Calculated properties

At the r2SCAN+rVV10 level, the reaction Fe* + 3 F* + HBr(g) → Fe vacancy + FeF2Br(g) + HF(g) at a top Fe atom (originally bonded to 5 F) on fivefold site of FeF<sub>3</sub>(01-12) (1.33 nm^2 surface supercell) (remark: this method missed its lab check on which materials etch) shows an overall reaction energy per removed atom of 4.47 eV.
According to PBEsol (partly with r2SCAN force constants) + T-matrix and Boltzmann transport, Se<sub>C</sub> in cubic diamond (C) (q = +1, 1 unpaired spin, without phonon-carrier scattering) (remark: the same calculation in r2SCAN missed its lab check on dopants that give free carriers; leaves out scattering by the defect's spin or reorientation; rough, as it's largely extrapolated to long waves; from a small supercell, whose images affect the defect strongly) has a lattice part of the thermal conductivity at 300 K with 1 × 10²¹ defects per cm³ of 76.9 W/mK.